Simulation summary

We ran r²SCAN with HSE06 band edges on bismuth incorporated on the gallium sublattice in ordered Ga0.875Al0.125As (space group F-43m, no. 216) (an ordered alloy, on the 4a site with 4 As neighbours at a mean 2.46 Å) (remark: spin-orbit coupling matters here, and is left out; a charge may not be stable) and found that its (2+/+) defect level above the top of the valence band is 0.29 eV and its (2+/+) defect level below the bottom of the conduction band is 1.19 eV.
We ran r²SCAN+rVV10 with HSE06 band edges on an interstitial silver atom in diarsenic triselenide (space group C2/m, no. 12) (remark: a lower state may be missing; less sure for a partly filled d or f shell; this method missed its lab check) and found that its (+/-) defect level above the top of the valence band is 0.83 eV and its (+/-) defect level below the bottom of the conduction band is 0.23 eV.
When carbon incorporated on the arsenic sublattice next to antisite gallium on the arsenic sublattice in zinc-blende gallium monoarsenide (in its lowest form at each charge) is calculated with HSEsol (remark: the spin is unsure), the (+/0) defect level above the top of the valence band is 0.12 eV, the pressure derivative of the (+1/0) level position above the valence-band maximum is -16 meV/GPa and the pressure dependence of the (+1/0) level depth below EC, d(EC − ET)/dP is 126 meV/GPa.
We ran rev-vdW-DF2 on interstitial niobium within the layer of free-standing single-layer 2H-MoS2 (remark: the same atoms are lower as another defect; such values missed their lab check) and found that its (2+/+) defect level above the top of the valence band is -0.78 eV, its (2+/+) defect level below the bottom of the conduction band is 2.50 eV, its (+2/+1) charge transition level relative to the vacuum level is -6.94 eV, its (+/0) defect level above the top of the valence band is 0.18 eV, its (+/0) defect level below the bottom of the conduction band is 1.55 eV and its (+1/0) charge transition level relative to the vacuum level is -5.98 eV.
We ran r²SCAN with HSE06 band edges + a polaron self-interaction correction on lithium incorporated on the lanthanum sublattice in rhombohedral perovskite lanthanum aluminium oxide (remark: r2SCAN misplaces the host's 4f levels; the host's gap may be too narrow; the carriers probably lie mostly on the host's atoms) and found that its (-/2-) defect level above the top of the valence band is 0.98 eV and its (-/2-) defect level below the bottom of the conduction band is 4.34 eV.
We ran HSE06 hybrid DFT on interstitial Pd in ferroelectric LiNbO3 (space group R3c) (remark: a lower state may be missing; less sure for a partly filled d or f shell; a charge may not be stable; the host's gap is unsure; the guest may have taken a host atom's site; this method missed its lab check) and found that its (4+/3+) defect level above the top of the valence band is 2.35 eV, its (4+/3+) defect level below the bottom of the conduction band is 2.78 eV, its (3+/2+) defect level above the top of the valence band is 2.40 eV, its (3+/2+) defect level below the bottom of the conduction band is 2.73 eV, its (2+/+) defect level above the top of the valence band is 3.45 eV and its (2+/+) defect level below the bottom of the conduction band is 1.68 eV.
When silicon atom replacing selenium in a free-standing 1T-ZrSe2 monolayer is calculated with HSE06 hybrid DFT (remark: depends on the cell's size; such values missed their lab check), the (+/0) defect level above the top of the valence band is 0.93 eV, the (+/0) defect level below the bottom of the conduction band is 0.28 eV and the (+1/0) charge transition level relative to the vacuum level is -5.25 eV.
We ran r2SCAN meta-GGA on chlorine incorporated on the carbon sublattice next to an interstitial fluorine atom in 4H-carborundum (on the hexagonal site of C, net spin 0 μB at charge 0 and 1 μB at charge -1, in a metastable form at charge 0) (remark: this method missed its lab check) and found that its (0/-) defect level above the top of the valence band is 2.45 eV and its (0/-) defect level below the bottom of the conduction band is 0.16 eV.
When interstitial Mo in a-SiN:H with 20 at.% H (mean over cells' lowest sites) is calculated with r²SCAN+rVV10 on r²SCAN geometries (remark: not checked against measurements; the glass is a bond-switching model; the guest binds to a flaw of the glass in some cells), the (3+/+) defect level above the top of the valence band is 0.46 eV.
We ran DD-r²SCAN on carbon incorporated on the nitrogen sublattice next to a nitrogen-site vacancy in beta-trisilicon tetranitride (space group P63/m, no. 176) (on the N site with 3 Si neighbours at a mean 1.73 Å and the N site with 3 Si neighbours at a mean 1.74 Å, net spin 1 μB at charge -1 and 0 μB at charge -2, in a metastable form at charge -2) (remark: the pair isn't bound at some charges) and found that its (-/2-) defect level above the top of the valence band is 4.57 eV and its (-/2-) defect level below the bottom of the conduction band is 2.38 eV.
We ran DD-PBE0 on r²SCAN geometries on a single Ni interstitial in densified amorphous SiO2 (mean over cells' lowest sites) (remark: not checked against measurements; the glass is a bond-switching model; charge or spin leaves the guest in some cells; an electronic state is unsure; this method may prefer other sites) and found that its (3+/2+) defect level above the top of the valence band is 0.24 eV.
We ran r2SCAN meta-GGA on Lu on Hf's site next to S on O's site in monoclinic HfO2 (space group P21/c) (in its lowest form at each charge) (remark: not checked against measurements) and found that its (+/-) defect level above the top of the valence band is 1.50 eV, its pressure derivative of the (+1/-1) level position above the valence-band maximum is -24 meV/GPa and its pressure dependence of the (+1/-1) level depth below EC, d(EC − ET)/dP is 29 meV/GPa.
We ran DD-RSH-CAM on iridium incorporated on the aluminum sublattice in ordered AlSb0.5As0.5 (space group P-4m2, no. 115) (an ordered alloy) (remark: spin-orbit coupling matters here, and is left out; less sure for a partly filled d or f shell) and found that its (+/0) defect level above the top of the valence band is 0.29 eV, its (+/0) defect level below the bottom of the conduction band is 1.13 eV, its (0/-) defect level above the top of the valence band is 1.20 eV and its (0/-) defect level below the bottom of the conduction band is 0.22 eV.
We ran HSE06 hybrid DFT on oxygen incorporated on the fluorine sublattice in calcium difluoride (space group Fm-3m, no. 225) (net spin 0 μB at charge +1 and 1 μB at charge 0) and found that its (+/0) defect level above the top of the valence band is 2.19 eV and its (+/0) defect level below the bottom of the conduction band is 7.26 eV.
When S on As's site next to a vacancy of Ga in CuAu-I ordered InGaAs2 (space group P-4m2) (an ordered alloy, in its lowest form at each charge) is calculated with HSE06 hybrid DFT (remark: not checked against measurements), the (0/-) defect level above the top of the valence band is 0.07 eV, the pressure derivative of the (0/-1) level position above the valence-band maximum is -40 meV/GPa and the pressure dependence of the (0/-1) level depth below EC, d(EC − ET)/dP is 144 meV/GPa.
When a tin substitutional next to an interstitial hydrogen atom in carbon (space group Fd-3m, no. 227) (in its lowest form at each charge) is calculated with DD-r²SCAN (remark: the pair may not be bound), the (+/0) defect level above the top of the valence band is 2.85 eV, the pressure derivative of the (+1/0) level position above the valence-band maximum is 16 meV/GPa and the pressure dependence of the (+1/0) level depth below EC, d(EC − ET)/dP is -10 meV/GPa.
We ran HSEsol on Ta on Sn's site next to Zn on Sn's site in rutile SnO2 (space group P42/mnm) (in its lowest form at each charge) (remark: not checked against measurements) and found that its (+/0) defect level above the top of the valence band is 0.36 eV, its pressure derivative of the (+1/0) level position above the valence-band maximum is -4 meV/GPa and its pressure dependence of the (+1/0) level depth below EC, d(EC − ET)/dP is 57 meV/GPa.
Experiment gives AlN (P63mc) a defect level above the valence band of 510 meV, or 0.51 eV (for Mg, acceptor, approximate value, optical and electrical measurements). Experiment gives AlN (wurtzite, P63mc) a defect level above the valence band of 0.51 eV (for Mg, acceptor activation energy). When Mg on Al's site in wurtzite AlN (space group P63mc) (net spin 1 μB at charge 0 and 0 μB at charge -1) is calculated with HSE06 hybrid DFT, the (0/-) defect level above the top of the valence band is 0.67 eV and the (0/-) defect level below the bottom of the conduction band is 4.93 eV.
When platinum incorporated on the zirconium sublattice in ordered Hf0.5Zr0.5O2 (space group P-1, no. 2) (an ordered alloy) is calculated with HSE06 hybrid DFT (remark: spin-orbit coupling matters here, and is left out; less sure for a partly filled d or f shell; the carriers may be the host's own; a charge may not be stable; the host's gap may be too narrow), the (2+/+) defect level above the top of the valence band is 0.32 eV and the (2+/+) defect level below the bottom of the conduction band is 5.13 eV.
When magnesium incorporated on the boron sublattice next to magnesium incorporated on the boron sublattice in c-boron nitride (in its lowest form at each charge) is calculated with r2SCAN meta-GGA (remark: not checked against measurements), the (0/-) defect level above the top of the valence band is 0.36 eV, the pressure derivative of the (0/-1) level position above the valence-band maximum is 2 meV/GPa and the pressure dependence of the (0/-1) level depth below EC, d(EC − ET)/dP is 1 meV/GPa.
We ran DD-RSH-CAM on platinum incorporated on the titanium sublattice in rhombohedral barium metatitanate (remark: spin-orbit coupling matters here, and is left out; less sure for a partly filled d or f shell; the carriers may be the host's own; a charge may not be stable) and found that its (4+/2+) defect level above the top of the valence band is 1.05 eV and its (4+/2+) defect level below the bottom of the conduction band is 4.14 eV.
When carbon incorporated on the oxygen sublattice next to an oxygen-site vacancy in low quartz (silicon(IV) oxide) (net spin 1 μB at charge +3 and 0 μB at charge +2, in a metastable form at charge +2) is calculated with DD-r²SCAN (remark: one charge is never the lowest (negative U); a lower electronic state was found; the pair isn't bound at some charges; an unsure charge correction), the (3+/2+) defect level above the top of the valence band is 3.97 eV and the (3+/2+) defect level below the bottom of the conduction band is 6.61 eV.
When an interstitial tantalum atom in monoclinic zirconium(IV) oxide (space group P21/c, no. 14) is calculated with r²SCAN with HSE06 band edges (remark: a lower state may be missing; spin-orbit coupling matters here, and is left out; less sure for a partly filled d or f shell; a charge may not be stable; the host's gap may be too narrow), the (2+/+) defect level above the top of the valence band is 4.00 eV, the (2+/+) defect level below the bottom of the conduction band is 1.21 eV, the (+/0) defect level above the top of the valence band is 4.17 eV and the (+/0) defect level below the bottom of the conduction band is 1.04 eV.
When potassium incorporated on the aluminum sublattice in ordered Sc0.125Al0.875N (space group Cm, no. 8) (an ordered alloy, on the 2a site with 4 N neighbours at a mean 1.91 Å) is calculated with HSE06 hybrid DFT (remark: a lower state may be missing; the host's gap may be too narrow), the (0/-) defect level above the top of the valence band is 1.51 eV, the (0/-) defect level below the bottom of the conduction band is 3.83 eV, the (-/2-) defect level above the top of the valence band is 2.11 eV and the (-/2-) defect level below the bottom of the conduction band is 3.23 eV.